Computed values

## LaFeSi (P4/nmm), +3% biaxial strain in the (100) plane
HSE06 results
electronic DOS in a window of about ±0.2 eV centered on the Fermi energy: 0.738 states/eV per atom
strain energy: 12.44 meV/atom
mean in-plane normal stress in the tension-positive convention: 3.177 GPa

## S (R-3m), at p = 1.5 GPa
r²SCAN+D3(BJ) results
electronic DOS in a window of about ±0.2 eV centered on the Fermi energy: 0.304 states/eV per atom
avg. Fermi velocity v_F: 8.813 10⁵ m/s

## La6Sn3Se2 (I4/mmm)
PBEsol results
heat of formation: -0.88 eV atom⁻¹

## AlInCr2O8 (P-3m1), with the lattice vectors of ScInCr2O8
PBEsol results
c33: 21.24 GPa
c44: 7.39 GPa
Poisson's ratio (Voigt–Reuss–Hill average): 0.233

## LaSnSbO6 (P-31c)
PBEsol results
energy relative to the ordered P312 structure: -0.248 meV/atom

## Mo2RuTe4 (P-1)
r2SCAN results
heat of formation: -0.37 eV atom⁻¹

## Cd3SSe2 (P3m1), +3.6% [0001] uniaxial strain
PBE0@PBE results
calculated band gap E_g: 2.01 eV

## Zn3SeTe2 (C222), under biaxial strain of +0.75% in the (001) plane
PBEsol results
mean atomic volume: 23.5 A^3/atom